Calculated properties

| formula | space group | case | functional | remark | theoretical VBM–CBM gap [eV] | experimental value |
|---|---|---|---|---|---|---|
| rocksalt cesium chloride | Fm-3m | - | HSE06@PBE | - | 6.27 | CsCl (CsCl type, Pm-3m): band gap 8.3 eV (mostly low-temperature values) |
| Hg3S2Se | P3m1 | under 4 GPa pressure | PBEsol | - | 0.00 | - |
| gallium selenide | - | two-dimensional (2D) nanosheet, uniaxially strained in-plane by +1.5%, normal to a shortest lattice vector | PBE+SOC | - | 1.66 | - |
| AgCuCl2 | P-4m2 | - | HSE06 | - | 2.35 | - |
| CrAu4 | I4/m | +0.5% uniaxial strain along [100] | PBEsol | - | 0.00 | - |
| cubic HfO2 | Fm-3m | - | LDA+SOC | - | 3.65 | HfO2 (phase not stated): band gap 6.0 eV (gate dielectric) |
| NiPS3 | C2/m | -0.5% biaxial strain in the (001) plane | HSE06 | - | 2.83 | unstrained NiPS3 (monoclinic, C2/m): optical gap 1.6 eV |
| CuPt-ordered Ga0.5Al0.5As | - | - | HSE06@PBE | - | 1.61 | - |
| nickeline (NiAs) | P63/mmc | at 5 GPa | PBEsol | - | 0.00 | NiAs (niccolite, P63/mmc) at ambient pressure: band gap 0 eV (metallic, no gap) |
| ordered In0.5Ga0.5Se0.5Te0.5 | P-6m2 | +2.4% strain applied along the [11-20] axis | r2SCAN+rVV10 | doubtful: so small a gap may close between the k-points | 0.04 | - |
| IrCu3Al8 | C222 | +1% biaxial strain in the (001) plane | PW91 | - | 0.00 | - |
| sodium bismuth titanate | R3 | +0.8% strain applied along the [0001] axis | WC | - | 2.75 | unstrained Na0.5Bi0.5TiO3 (alloy, R3c): optical gap 3.03 eV (ceramic, UV-visible) |
| AgIn2Sn2 | I4/mmm | +2% strain applied along the [110] axis | PBEsol | - | 0.00 | - |
| wurtzite BAs | P63mc | - | PBE0@PBE | - | 2.43 | BAs (zincblende, F-43m): band gap 1.82 eV |
| H2SO3 | P1 | - | vdW-DF-cx | - | 5.06 | - |
| HgSiO3 | C2/m | at 6 GPa | WC | - | 0.50 | - |